Calculated properties

Task: estimate the GFN1-xTB (tight binding) result for BN in Fmm2 (remark: doubtful).
Answer: orientationally averaged effective hole mass (harmonic average) 1.361 m₀

Q: What does DFT (r2SCAN) give for Mg3S2Te in P3m1?
A: The orientationally averaged effective hole mass (harmonic average) is 0.489 m₀.

Q: What does DFT-PBEsol give for Sr2HfTiO6 in I4/m (remark: doubtful)?
A: The orientationally averaged effective hole mass (harmonic average) is 1.955 m₀.

Q: What does DFT-PBEsol give for KBiGe2O6 in I-42m (cell parameters taken from KBiHf2O6)?
A: The orientationally averaged effective hole mass (harmonic average) is 1.509 m₀.

Task: estimate the GFN1-xTB (tight binding) result for SnSi4C5 in R3m (+0.8% [0001] uniaxial strain).
Answer: orientationally averaged effective hole mass (harmonic average) 1.141 m₀, strain energy 0.913 meV atom⁻¹ and tension-positive uniaxial stress 3.137 GPa

Q: What does DFT (LDA) give for RbNa5S6 in Amm2 (+3% (010) biaxial strain)?
A: The orientationally averaged effective hole mass (harmonic average) is 1.166 m₀, the strain energy is 5.255 meV atom⁻¹ and the average in-plane stress (tensile positive) is 1.324 GPa.

Task: estimate the DFT-PBEsol result for GaAlSb2 in Pmc2_1.
Answer: orientationally averaged effective hole mass (harmonic average) 0.116 m₀

Q: What does PBEsol+U give for Pb2HfZrO6 in I4mm?
A: The orientationally averaged effective hole mass (harmonic average) is 0.562 m₀.